| Compound | Space group | Case | Theory | E_vac − E_F [eV] | experiment |
|---|---|---|---|---|---|
| PdCrSb2 | P-3m1 | (10-10) surface, 10.6 Å film | PBEsol | 4.74 | - |
| MnP-type platinum monosilicide(100) | - | 13.9 Å thick layer | optB88-vdW | 5.06 | PtSi (Pnma): work function 5.4 eV (300 K) |
| Hf2ZrC3 | P-3m1 | (10-10) surface, 11.4 Å film | WC | 3.53 | - |
| rocksalt titanium(III) nitride(001) | - | 14.7 Å thick layer | PBE | 2.83 | TiN (Fm-3m): work function 4.7 eV |
| O2-lithium cobaltate(11-20) | P63mc | 7.0 Å thick layer | PBEsol | 4.44 | LiCoO2 (R-3m): work function 4.36 eV (p-type) |
| Rh2Sn | Pnma | (100) surface, 5.5 Å film | PBEsol | 4.35 | - |
| HfTi2(110) | C2/m | 8.6 Å thick layer | PBE | 3.38 | - |
| Ta2W2Mo(010) | Cm | 6.7 Å thick layer | PBEsol | 4.84 | - |
| HfTi2N2O(110) | I4mm | 8.6 Å thick layer | LDA | 2.66 | - |
| HfZrN | Cmmm | (100) surface, 11.2 Å film | r²SCAN | 3.58 | - |
| TaC (tantalum(IV) carbide) | - | (110)-cut slab, about 8 Å thick, with tungsten in place of the outermost tantalum | PBEsol | 4.81 | - |
| MoIr | R-3m | (10-10) surface, 5.5 Å film | r2SCAN+rVV10 | 4.68 | - |
| Cu2NiSn | Cmcm | (001) surface, 6.5 Å film | r²SCAN | 4.60 | - |
| TiGa3 | Pm-3m | (111) surface, 11.4 Å film | PBEsol | 4.35 | - |
| Ti6CN5(100) | C2/m | 4.5 Å thick layer | PBEsol | 3.01 | - |
| SnSiTe | P4/nmm | two-dimensional (2D) nanosheet, 2L | r2SCAN+rVV10 | 5.12 | - |
| ZrTiSi2(100) | Pmn21 | 3.7 Å thick layer | WC | 4.08 | - |
| VTaC2 | R-3m | (10-10) surface, 4.4 Å film | LDA | 4.75 | - |
| D022 titanium trialuminide(100) | - | 3.8 Å thick layer | PBEsol | 4.30 | - |
| TaNbC2 | P-6m2 | (11-20) surface, 3.7 Å film | PBE | 3.95 | - |
| Os (osmium) | P63/mmc | (10-10) facet, 14.2 Å thick layer | r²SCAN | 5.14 | work function 5.34 eV (single crystal, (10-10) face) |
| TiGeSi(110) | F222 | 6.3 Å thick layer | LDA | 4.77 | - |
| PtSeTe(11-20) | P3m1 | 9.8 Å thick layer | PBE | 4.65 | - |
| WMoC2S2(010) | Cm | 5.6 Å thick layer | PBE | 5.30 | - |
| PbSi2(11-20) | P3m1 | 6.3 Å thick layer | PBE | 4.58 | - |
| Si9C | Imm2 | (100) surface, 7.3 Å film | LDA | 4.92 | - |
| ScS (scandium monosulphide) | - | (001)-cut slab, about 8 Å thick, with yttrium in place of the outermost scandium | PBEsol | 2.50 | - |
| FeB-type YNi | Pnma | (010) surface, 8.1 Å film | r²SCAN | 3.44 | - |
| Zr2VCoH6(010) | Amm2 | 3.6 Å thick layer | PBE | 3.36 | - |
| Nb3SnSe5S3 | - | two-dimensional (2D) nanosheet | PBE | 5.13 | - |
| D023 hafnium trialuminide(100) | I4/mmm | 3.9 Å thick layer | PBE | 4.10 | - |
| Sc2AlN3 | Immm | (001) surface, 4.6 Å film | LDA | 3.55 | - |